O migration along the Si²⁺–Si³⁺–O path at the Si(001)/SiO2 interface (model B, entry 15, Si–Si distance 2.32 Å, Si–O–Si angle 138°) by PET-MAD (a learned potential, repeats: 2x1x1) => energy difference for the hop (final minus initial) 6.91 eV, migration barrier height ΔEm 6.91 eV
pathway for Si(NH2)(CH3) insertion into the H3Si-SH bond by OrbMol (a learned potential, on PBE0 structures) => dissociation energy of the complex back to reactants 11.44 kJ mol⁻¹, insertion barrier relative to separated reactants 22.66 kJ mol⁻¹, ΔE of reaction -159.68 kJ mol⁻¹
the insertion of CHCl into Cl3Si-GeH3 by OrbMol (a learned potential, on PBE0 structures) => ΔE of reaction -376.84 kJ mol⁻¹, singlet–triplet separation of the inserting reagent 23.38 kJ mol⁻¹
B for Si in plane 4 (site 4, with 4 Si as neighbours) at a contact of amorphous Ti0.50Si0.50 on Si, sample 14 by r²SCAN => change in volume relative to the undoped structure -10.9 Å^3, energy remaining after the dopant is removed 6e-05 eV, unrecovered volume change after removing the dopant (magnitude) 0.23 Å^3